DFT results

- Zr₂Hf₃TiO₂ (Imm2): r²SCAN formation energy -1.5 eV per atom
- La₃Te₂O (C2/m): BEEF-vdW calculated energy band gap 0.0 eV
- ordered In₀.₈Al₀.₂Sb (I-4m2), +2.25% [110]/[001] shear strain: vdW-DF2 lowest q = 0 optical phonon frequency ν_opt (minus sign if imaginary) 29.94 cm^-1
- LaAuGe (P-6m2): r²SCAN DOS near E_F (about ±0.2 eV) 0.553 states/eV per atom, average band velocity magnitude at E_F 3.121 10⁵ m/s, free-carrier plasma energy averaged over all directions 2.905 eV, bare in-plane plasma frequency ω_p,ab 3.046 eV, c-axis unscreened plasma energy 2.601 eV, direction-averaged resistivity scaling figure of merit (ρ_0λ) 24.02 10⁻¹⁶ Ω m²
- SnPb3 (R3m): r²SCAN Debye temperature from elastic constants 123.3 K
- CsRbIn₂Cl₆ (Cm): r²SCAN lowest q = 0 optical phonon frequency ν_opt (minus sign if imaginary) 36.10 cm^-1, average high-frequency dielectric constant 2.601, n_avg (long-wavelength limit, mean over directions) 1.613
- Ga₅AlP₄Sb₂ (Pmm2), +0.75% (001) biaxial strain: PBEsol V/N 23 Å3/atom
- Hf3S (R-3c): HSE06 calculated energy band gap 0.0 eV
- RbCl₂F (P4/mmm), +0.5% axial strain in the [100] direction: PET-MAD-S 1.6 (machine-learned potential) V/N 27 Å3/atom
- Nb₇W (I4/mmm): HSEsol calculated energy band gap 0.0 eV
- Sc₂NiSb (Amm2): HSE06 V/N 20 Å3/atom
- CoSnO₃ (R-3): PBEsol+SOC DOS near E_F (about ±0.2 eV) 0.650 states/eV per atom, highest spin magnetic moment among all atomic sites 2.578 Bohr magnetons, magnitude of the largest atomic orbital magnetic moment 0.168 Bohr magnetons